DFT results

| Formula | System | Functional | Remark | Result |
|---|---|---|---|---|
| surface step AlH(CH3)2(ads) → AlH(CH3)(ads) + CH3(ads) on Al/Sc-terminated Al3Sc(111) with a preadsorbed acac coverage of 2.5 nm⁻² | 2.03 nm² cell, acac: acetylacetonate | rev-vdW-DF2 | this method missed its lab check on clean surfaces' barriers | activation barrier from the adsorbed reactant 0.37 eV; reverse activation barrier from the separately adsorbed products 0.87 eV; energy of the transition state relative to the gas-phase reactant -1.01 eV |
| the reaction Rh(acac)(cod)* → Rh(CH3C(O)CHC(CH2)O)(cod)* + H* on Rh(211) precovered with 5.6 Al per nm² | 1.78 nm² cell, acac: acetylacetonate, cod: 1,5-cyclooctadiene | rev-vdW-DF2 | this method missed its lab check on clean surfaces' barriers; it may split as it lands | activation barrier from the adsorbed reactant 0.53 eV |
| decomposition of surface-bound Ir(CH2CHCH2)3 to surface-bound Ir(CH2CHCH2)2(CH2CCH2) and H on Ir(111) with 1.9 coadsorbed CH2CHCH2 per nm² | supercell area of 1.61 nm² | RPBE//rev-vdW-DF2 | the reactant is unbound in this method, so this means little | activation barrier from the adsorbed reactant 0.47 eV |
| the reaction CH3N(CH3)CH2CH2NCH3* → CH3N(CH3)CH2CH2NCH2* + H* on Al-terminated NiAl(100) | - | r2SCAN+rVV10//rev-vdW-DF2 | the same calculation in rev-vdW-DF2 missed its lab check; the barrier may be too low, as DFT didn't follow the whole path | activation barrier from the adsorbed reactant 1.03 eV |
| decomposition of surface-bound RuOF4 to surface-bound RuF4 and O on Ru(0001) with 5.9 coadsorbed CH3 per nm² | supercell area of 1.02 nm² | rev-vdW-DF2 | this method missed its lab check on clean surfaces' barriers | activation barrier from the adsorbed reactant 0.18 eV; energy of the transition state less that on the clean surface, both relative to the gas 0.39 eV |
| reaction Mo(PF3)* → Mo* + PF3* on Mo/Si-terminated tetragonal MoSi2(110) | - | r2SCAN+rVV10//rev-vdW-DF2 | the same calculation in rev-vdW-DF2 missed its lab check; a ligand is bound by another atom than usual; the saddle has no imaginary mode on a rigid slab | activation barrier from the adsorbed reactant 0.18 eV |
| Cl transfer from adsorbed SiH2Cl2 to the surface, leaving adsorbed SiH2Cl, on Si-terminated C54-TiSi2(111) already bearing 1.7 C6H6 per square nanometer | supercell area of 1.82 nm² | rev-vdW-DF2 | this method missed its lab check on clean surfaces' barriers; it may split as it lands; the saddle has no imaginary mode on a rigid slab | activation barrier from the adsorbed reactant 0.21 eV |
| decomposition of surface-bound MoO2Br2 to surface-bound MoOBr2 and O on Mo(110) with 10.7 coadsorbed CO per nm² | supercell area of 1.12 nm² | RPBE//rev-vdW-DF2 | it may split as it lands; the saddle has no imaginary mode on a rigid slab; further bonds break past the saddle; the reactant is unbound in this method, so this means little | activation barrier from the adsorbed reactant 0.63 eV |
| the reaction TiCpCl3* → Ti(cyclo[CCHCHCHCH])Cl3* + H* on Al-terminated γ-TiAl(110) precovered with 6.6 H per nm² | 1.37 nm² cell | rev-vdW-DF2 | this method missed its lab check on clean surfaces' barriers; the layer rearranges into a lower form than its reference; the layer has a lower arrangement that the search missed; counts from the reactant's rearranged layer; the top may be too high, as its layer is in a higher form than the reactant's | activation barrier from the adsorbed reactant 1.29 eV |
| SiH3CH3(ads) → SiH2CH3(ads) + H(ads) on CoSi2(111) (Si termination, Si precoverage 16.1 nm⁻²) | supercell area of 1.12 nm² | optB88-vdW//rev-vdW-DF2 | the same calculation in rev-vdW-DF2 missed its lab check on clean surfaces' barriers | activation barrier from the adsorbed reactant 0.68 eV; reverse activation barrier from the separately adsorbed products 1.59 eV; energy of the transition state relative to the gas-phase reactant 0.36 eV |
| reaction Al(N(CH3)2)2(iPr-amd)* → Al(N(CH3)2)2* + iPr-amd* on Al/Cu-terminated η2-CuAl(001) (axes b < c < a) | iPr-amd: N,N'-diisopropylacetamidinate | RPBE//rev-vdW-DF2 | DFT didn't follow the whole path | activation barrier from the adsorbed reactant 1.83 eV; energy of the transition state relative to the gas-phase reactant 1.47 eV |
| reaction AlCl* → Al* + Cl* on Al/Cu-terminated θ-CuAl2(101) | - | optB88-vdW//rev-vdW-DF2 | the same calculation in rev-vdW-DF2 missed its lab check | activation barrier from the adsorbed reactant 0.41 eV; energy of the transition state relative to the gas-phase reactant -1.39 eV |
| the reaction NiCp(NO)* → Ni(Cp)* + NO* on Ni/Si-terminated NiSi(111) precovered with 4.3 I per nm² | 1.16 nm² cell | rev-vdW-DF2 | this method missed its lab check on clean surfaces' barriers; the layer rearranges into a higher form than its reference, and a lower one may exist; a lower path, on which other bonds change too, may exist | activation barrier from the adsorbed reactant 0.77 eV; energy of the transition state relative to the gas-phase reactant -1.31 eV; energy of the transition state less that on the clean surface, both relative to the gas 1.19 eV |
| surface reaction SiF4* → SiF3* + F* over PtSi(011), Si-terminated, axes b < a < c, with a preadsorbed Si density of 10.1 per nm² | supercell area of 1.58 nm² | rev-vdW-DF2 | this method missed its lab check on clean surfaces' barriers | activation barrier from the adsorbed reactant 0.80 eV; reverse activation barrier from the separately adsorbed products 1.50 eV; energy of the transition state relative to the gas-phase reactant 0.56 eV |
| reaction Al(CH3)2Cl* → Al(CH3)2* + Cl* on Al-terminated RuAl(100) precovered with 1.9 tmm per nm² | 1.07 nm² cell, tmm: trimethylenemethane | r2SCAN+rVV10//rev-vdW-DF2 | the same calculation in rev-vdW-DF2 missed its lab check on clean surfaces' barriers; the barrier may be too high, as the path starts above the reactants' lowest state; the program warned about an electronic state | activation barrier from the adsorbed reactant 0.79 eV; energy of the transition state relative to the gas-phase reactant -1.21 eV; energy of the transition state less that on the clean surface, both relative to the gas 0.07 eV |
| SiCl2(ads) → SiCl(ads) + Cl(ads) on Mo3Si(110) (Si termination, Si precoverage 14.8 nm⁻²) | supercell area of 1.35 nm² | rev-vdW-DF2 | this method missed its lab check on clean surfaces' barriers; an adsorbed state may be short-lived; the layer has a lower arrangement that the search missed | activation barrier from the adsorbed reactant 0.45 eV |
| the reaction COH* → CO* + H* on Al-terminated D023-ZrAl3(110) | - | rev-vdW-DF2 | this method missed its lab check | activation barrier from the adsorbed reactant 0.52 eV |